{"compound": "tetragonal YGe2TaO8", "space_group": "I-4", "method": "PET-MAD-S 1.6 (machine-learned potential)", "lowest Γ-point phonon frequency excluding acoustic modes (imaginary reported as negative) [cm⁻¹]": 145.5, "lattice thermal conductivity at room temperature, averaged over x, y and z [W/(m K)]": 7.632, "lattice thermal conductivity perpendicular to the c axis at room temperature [W/(m K)]": 9.471, "c-axis phonon thermal conductivity κph at room temperature [W/(m K)]": 3.955, "average lattice thermal conductivity of the isotopically pure crystal at room temperature [W/(m K)]": 7.673}
{"compound": "cubic BaCaAuAg", "space_group": "F-43m", "method": "HISS", "lowest Γ-point phonon frequency excluding acoustic modes (imaginary reported as negative) [cm⁻¹]": 38.20}
{"compound": "cubic Co3Si", "space_group": "Pm-3m", "system": "+0.75% biaxial strain in the (111) plane", "method": "HISS", "lowest Γ-point phonon frequency excluding acoustic modes (imaginary reported as negative) [cm⁻¹]": 183.3}
{"compound": "orthorhombic VPd2", "space_group": "Cmcm", "method": "HSE06 hybrid DFT", "remark": "doubtful", "lowest Γ-point phonon frequency excluding acoustic modes (imaginary reported as negative) [cm⁻¹]": -276.3}